Simulation summary

Within DFT-PBEsol, a Si-for-Sb substitution in Ba1 O6 Sb2 in P-31m (sublattice concentration 1/6) is found to have a total spin moment per cell of 1 μ_B and a largest local spin magnetic moment μ_spin of 0.132 μ_B. Within PET-OMAD-S (machine-learned potential), In8As3PSb4 in P3m1 is found to have a single-crystal elastic constant C44 of 17.86 GPa, a highest Γ-point phonon frequency of the simulation cell of 292.1 cm^-1 and a formation energy referenced to the P3m1 phases of In2AsSb and In2PSb of -0.311 meV per atom. Within DFT (LDA), a neutral As vacancy in Ga4AsSb3 in R3m (32-atom cell) (remark: doubtful) is found to have a near-Fermi-level density of states (DOS, window half-width ≈ 0.4 eV) of 0.158 states/eV per atom. Within DFT-PBEsol, Al1 Co1 Ga1 Zr6 in P-6 is found to have a near-Fermi-level density of states (DOS, window half-width ≈ 0.4 eV) of 1.036 states/eV per atom and a formation energy referenced to the P-62m phases of Zr6CoAl2 and Zr6CoGa2 of -0.031 meV per atom. Within DFT-PBE, a neutral Si-site vacancy (site 1 of 2) in La1 Nb1 O8 Si2 in I-4m2 (36-atom supercell) is found to have a total spin moment per cell of 4 μ_B and a largest local spin magnetic moment μ_spin of 0.623 μ_B. Within DFT-PBEsol, Al4 In4 N12 Sc1 Y3 in P3m1 is found to have an electron band mass of 0.49 m_e. Within HSE03, Cd substituting for Mn (site 1 of 2) in Mn3O4 in I41/amd (1 in 12) (remark: not the ground state) is found to have a computed width of the largest electronic gap close to EF of 1.763 eV, a computed energy of the lowest unoccupied state relative to the highest occupied state of 1.763 eV, a total spin moment per cell of 47 μ_B and a largest local spin magnetic moment μ_spin of 4.516 μ_B. A neutral Pd-on-Se antisite in PdSe2 in Pa-3 (24-atom cell, Pd-rich) was studied in PET-MAD-S 1.6 (machine-learned potential), where its energy of formation equals 0.49 eV. Within PBE+D3(BJ), Ge3 N8 Si1 Zn4 in P1 is found to have a harmonic mean of the directional hole effective masses of 0.664 m_e. Within DFT-PBEsol, a (001)-oriented slab of S1 Sr1 (t ≈ 12 Å, outermost Sr atoms replaced with Pb) is found to have an electron affinity of 3.32 eV. Within rev-vdW-DF2, CuAgLi2H4O4 in P2 is found to have a computed width of the largest electronic gap close to EF of 1.389 eV and a computed energy of the lowest unoccupied state relative to the highest occupied state of 1.389 eV. Within MACE-MPA-0 (machine-learned potential), PtCdPb in F-43m is found to have an incompressibility of 55 GPa. Within DFT (LDA), a sheet of AuAlSe2 in Pmn21 (1 layer) (remark: doubtful) is found to have an electron affinity of 4.77 eV. A neutral Al-site vacancy (site 2 of 3) in Al3 In1 O6 in R3 (40 atoms per supercell, pure elements as reference) was studied in PET-OMat-S (machine-learned potential), where its energy of formation equals 11.24 eV. Within WC, a (11-20)-oriented surface of CuPt-ordered In2SbAs in R3m (8.9 Å thick layer) is found to have an electron affinity of 3.90 eV. A (100)-oriented surface of I1 In1 in Cmcm (7.1 Å thick layer) was studied in DFT-r2SCAN, where its specific surface energy equals 0.18 J m-2. Within PET-OMAD-S (machine-learned potential), KAuS in Cmcm is found to have a formation enthalpy of -0.72 eV/atom. Within DFT-PBEsol, a (100)-oriented surface of Hg1 Mg4 Te5 in I-4 (15.3 Å thick layer) is found to have a VBM depth below vacuum of 5.57 eV. Within DFT-PBE, C3 Hf2 Zr1 in C2/m is found to have an a-axis lattice constant of 5.722 angstrom, a b-axis lattice constant of 9.906 angstrom, a c-axis length of 3.303 angstrom, a ρ of 10.52 g/cm3, a mean nearest-neighbour distance of 2.328 angstrom and a mean nearest-neighbour (NN) distance of carbon for a coordination number of 6 of 2.335 angstrom. A 2D sheet of Cd1 Cl4 Mg1 in C2/m (2 monolayers) was studied in MACE-MPA-0+D3(BJ) (machine-learned potential), where its cleavage energy Ecl equals 0.22 J m-2. Within DFT-r2SCAN, a neutral W vacancy in WMo2Si6 in C222 (36-atom cell) is found to have a mean outward displacement of first-shell atoms from the defect site of -0.075 angstrom and a maximum host-atom displacement of 0.123 angstrom. Within DFT-PBEsol, Ni1 Sn1 in Pnma is found to have an a-axis lattice constant of 5.898 angstrom, a b-axis lattice constant of 3.795 angstrom, a c-axis length of 5.786 angstrom, a ρ of 9.100 g/cm3, a mean nearest-neighbour distance of 2.523 angstrom and a shortest interatomic contact of 2.523 angstrom. Ge1 Mo1 Si3 W1 in P4mm was studied in DFT-PBE, where its formation enthalpy equals -0.31 eV/atom. Within PBE+D3(BJ), a (10-10)-oriented surface of cinnabar CdTe in P3_121 (17.0 Å thick layer) is found to have an electron affinity of 4.00 eV. In experiments on CdTe (F-43m), the electron affinity is 4.5 eV (300 K).